formula  symmetry  system  method  remark  ²⁷Al isotropic hyperfine coupling constant [MHz]  axial part b of the aluminum-27 hyperfine interaction (A∥ = A_iso + 2b) [MHz]
wurtzite AlN  P63mc  Sr on Al's site, charge +2, spin 3/2, about Cs symmetry, nucleus: Al with 4 N at 1.87 to 1.92 Å, 1.92 Å from the atom with the most spin  r2SCAN on HSE06 geometries  the ground state is unsure; the isotropic part lacks core polarization  -8.29  0.23